| Compound | Case | Theory | Remark | Result |
|---|---|---|---|---|
| the reaction Mo(CH2CHCH2)4(g) + 2 CH3CH(CH3)OH(g) → Mo(s) + 2 CH3C(CH3)O(g) + 4 CH3CHCH2(g) | - | CCSD(T) with measured sublimation enthalpies | - | ΔH_298K for the reaction -1.30 eV |
| organosilicate glass (SiCOH) with CH3/Si = 2/3 (Si₂₇C₁₈O₄₅H₅₄ model) | one Ar atom, at one cell's lowest site, centred 2.79 Å from the nearest atom of the undisturbed glass, closest contact Ar to H 2.89 Å, at rest | r2SCAN+rVV10 | the glass is a bond-switching model | atoms-in-molecules (AIM) charge on argon 0.00 e; maximum displacement magnitude among the glass matrix atoms 0.14 Å; glass strain energy 0.00 eV |
| monoclinic hafnium dioxide | Si_Hf–Oᵢ pair, charge -1, spin 1/2, about C1 symmetry, nucleus: O with 3 Hf at 2.00 to 2.14 Å and 1 O at 2.26 Å, 3.64 Å from the atom with the most spin | HSE | this charge is never the stable one | net p-electron spin within the atom's projector augmented-wave sphere 0.026 electrons |
| trigonal barium silicide | r2SCAN structure | HSE | - | ballistic conductance per unit area across the (0001) plane 0.218 ×10¹⁵ S/m²; ballistic conductance per unit area across the (10-10) plane 0.245 ×10¹⁵ S/m²; ballistic conductance per unit area across the (11-20) plane 0.244 ×10¹⁵ S/m²; ballistic conductance per unit area across the (10-11) plane 0.232 ×10¹⁵ S/m² |
| amorphous In2O3 | In atom (with a share of the trapped electrons; neighbours O at 2.09, 2.16, 2.24 and 2.26 Å; nearest metal In at 3.11 Å; 2.04 Å from the defect) at an O vacancy (charge 0; the missing O was bonded to 3 In; nearest metals In at 1.7 Å, In at 2.0 Å, In at 2.6 Å, In at 3.8 Å and In at 3.8 Å) | r²SCAN | a learned potential made the glass; it may ionize in a larger cell | ns(defect) − ns(no defect) within the same atom's sphere 0.09 |
| low quartz (silicon dioxide) | P_O, net spin 1 μB at charge +2 and 2 μB at charge +1, in a metastable form at charge +1 | HSE06 + one-dimensional multiphonon theory | it has rearranged away from the named sites; the carrier changes its orbital on the way; one vibration describes it poorly; other routes probably dominate; such values missed their lab check badly, and real capture can be far faster | electron capture cross-section σn at room temperature via direct multiphonon emission, defect charge q = +2 before capture 7.7e-21 cm²; electron capture cross-section σn at 150 K via direct multiphonon emission, defect charge q = +2 before capture 2.6e-21 cm²; electron capture cross-section σn at 450 K via direct multiphonon emission, defect charge q = +2 before capture 2.9e-20 cm²; nonradiative electron capture coefficient at room temperature, direct multiphonon emission, for a center initially in charge state +2 1.3e-13 cm³/s; activation energy of the electron capture cross-section near 300 K, charge state +2 0.07 eV |
| a-InGaZnO₄ (low density, 5.53 g/cc) | O atom (bonded to 1 In and 2 Ga; 3.05 Å from the defect) at an O vacancy holding two H (charge 0; as two H on metals; the missing O was bonded to 1 In and 2 Ga; nearest metals Ga at 1.6 Å, In at 2.2 Å, Ga at 2.5 Å, Zn at 2.9 Å and Ga at 3.6 Å) | r²SCAN | such values missed their lab check; a learned potential made the glass | oxygen-17 quadrupolar coupling C_Q 3.40 MHz; EFG tensor asymmetry 0.64 |
| monoclinic (P21/c) HfO2 with Co on 3.12% of the cation sites and compensating vacancies on 1.56% of the O sites | stress-free, one quasi-random Hf31CoO63 cell | DFT-LDA | not checked against measurements; the gap is narrow, which makes responses unsure | average high-frequency dielectric constant ε∞ 5.02 |